compound  space group  functional  remark  result
CsCl3  I4/mcm  G₀W₀@r²SCAN (with r²SCAN's spin-orbit coupling added)  -  minimum vertical band gap from one-shot GW with spin-orbit coupling 5.30 eV; calculated difference between the direct and fundamental band gaps (G0W0+SOC) 0.00 eV
InGe2Se2Br3  R3m  r²SCAN+rVV10, averaged at 300 K  -  ⟨mh*⟩ 1.24 m_e
CdGeCl4  P3m1  r²SCAN+D4  -  net spin moment 0.0 μB per atom
rhombohedral In2ZnS4  R3m  r2SCAN  -  separation ΔE between the top valence band and the next lower band at the hole band edge 0.00 eV; minimum CB to CB+1 separation ΔE_min around the CBM 1.42 eV; smallest separation ΔE_min to the next band for near-edge hole states 0.00 eV
Ti4NbC4N  R-3m  a learned potential, harmonic, on a structure that the potential relaxed and DFT didn't  -  wavenumber of the lowest-lying q = 0 optical phonon computed with an ML potential (negative for an unstable mode) 134 cm^-1; ML-potential frequency of the top Gamma-point phonon excluding the LO shift 714 cm^-1; MLIP-predicted frequency of the softest cell-doubling mode (negative for an unstable mode) 74 cm^-1; largest imaginary phonon frequency from a machine-learning potential (given as negative, 0 if none) 0 cm^-1; upper limit of the phonon spectrum predicted by an ML potential 731 cm^-1; mean phonon frequency ⟨ω⟩ (MLIP) 437 cm^-1
Pd3MgCa2  R-3m  phonons alone in r²SCAN, at 300 K  -  electron λ_mfp (300 K, r2SCAN) 20.6 nm
Be4NaP3  R-3m  DD-r²SCANH  -  difference between the lowest direct and fundamental band gaps (E_dir − Eg) in DD-r2SCANH 1.37 eV
Ti3Sr2Ba2GeO12  Pn-3m  PBEsol  -  net spin moment 0.0 μB per atom
NiLi3NCl  Imm2  PET-OMat, harmonic (on a structure that the potential relaxed and DFT didn't)  -  wavenumber of the lowest-lying q = 0 optical phonon computed with an ML potential (negative for an unstable mode) 82 cm^-1; ML-potential frequency of the top Gamma-point phonon excluding the LO shift 911 cm^-1; MLIP-predicted frequency of the softest cell-doubling mode (negative for an unstable mode) 32 cm^-1; largest imaginary phonon frequency from a machine-learning potential (given as negative, 0 if none) 0 cm^-1; upper limit of the phonon spectrum predicted by an ML potential 938 cm^-1; mean phonon frequency ⟨ω⟩ (MLIP) 312 cm^-1
HgTl2SiTe4  I-42m  r²SCAN+rVV10  without LO-TO splitting  highest Γ-point phonon frequency 333 cm^-1
KCu3Se2  C2/m  DD-r²SCANH with spin-orbit coupling  -  difference between the lowest direct and fundamental band gaps (E_dir − Eg) in DD-r2SCANH 0.02 eV
Au2LuSi2  I4/mmm  r2SCAN  -  calculated energy gap 0.0 eV